Computed values

At the GGA-PBEsol level, a single Rh adatom at a B step (with a triangular microfacet), with Mg in every second site of its edge, of Rh(111) (remark: the same calculation in r2SCAN+rVV10 missed its lab check on barriers; the adatom is metastable, as it's lower once it enters or rearranges the surface; the added element's arrangement is assumed) shows a hopping barrier on the upper terrace of 0.252 eV, a hopping barrier along the step's foot of 0.711 eV, a barrier for descending the step by a hop, from its upper edge of 1.375 eV, a Ehrlich-Schwoebel barrier by a hop (descent saddle less terrace saddle) of 0.985 eV, a barrier for descending the step by exchange, from its upper edge of 0.401 eV and a Ehrlich-Schwoebel barrier by exchange (descent saddle less terrace saddle) of 0.012 eV.
At the r2SCAN+rVV10 level, a single Ir adatom at an A step (with a square microfacet), with Ti in every second site of its edge, of Ir(111) (remark: this method missed its lab check on barriers; the added element's arrangement is assumed) shows a hopping barrier on the upper terrace of 0.463 eV, a hopping barrier along the step's foot of 1.443 eV, a barrier for descending the step by a hop, from its upper edge of 0.859 eV, a Ehrlich-Schwoebel barrier by a hop (descent saddle less terrace saddle) of -0.374 eV, a barrier for descending the step by exchange, from its upper edge of 0.091 eV and a Ehrlich-Schwoebel barrier by exchange (descent saddle less terrace saddle) of -1.142 eV.
According to RPBE, Al/Cu(111) (single adatom, B step, triangular microfacet) (remark: the same calculation in r2SCAN+rVV10 missed its lab check on barriers; the adatom is metastable, as it's lower once it enters or rearranges the surface) has a hopping barrier on the upper terrace of 0.038 eV, a hopping barrier along the step's foot of 0.273 eV, a barrier for descending the step by a hop, from its upper edge of 0.449 eV, a Ehrlich-Schwoebel barrier by a hop (descent saddle less terrace saddle) of 0.382 eV, a barrier for descending the step by exchange, from its upper edge of 0.038 eV and a Ehrlich-Schwoebel barrier by exchange (descent saddle less terrace saddle) of -0.028 eV.